Simulation summary

* H-terminated Si(001)-(2×1) under +3.0% in-plane strain, reaction GeH4(g) + H* → GeH3* + H2(g) (exchange with a surface group; the two bonds swap partners) at a surface Si atom, 2.51 nm² surface cell: r²SCAN+rVV10 length of the new Ge-Si bond in the product 2.39 Å
* clean Si(001)-2×1, with one C atom just under the site, reaction GeH4(g) → GeH3* + H* (dissociative adsorption) at the two atoms of one dimer (bare Si and bare Si), 2.36 nm² cell: r²SCAN+rVV10 length of the new Ge-Si bond in the product 2.38 Å, length of the new H-Si bond in the product 1.49 Å